First-principles data

CH2NH2 dissociation into CH2 and NH2 on the Si-terminated (011) surface of MnP-type RhSi (lattice axes b < a < c) was studied in harmonic transition-state theory on RPBE//rev-vdW-DF2, where its log10 of the forward rate constant in s⁻¹ at 200 °C equals 4.1, its log10 of the forward rate constant in s⁻¹ at 300 °C equals 5.7, its log10 of the forward rate constant in s⁻¹ at 400 °C equals 6.9 and its log10 of the reverse rate constant in s⁻¹ at 300 °C, per site at unit coverages equals -0.2. Within r2SCAN+rVV10, the reaction 2 Sb (top layer) → Sb2(g) + a dimer vacancy (desorption of a group V dimer) at the two atoms of one dimer (bare Sb and bare Sb) on clean Si(001)-2×1, strained by +3.0% in its plane, with its top layer of Sb (2.51 nm² surface cell) (remark: not checked against measurements; for the first to leave a perfect terrace) is found to have a ΔE to the non-interacting products (reaction energy) of 6.04 eV.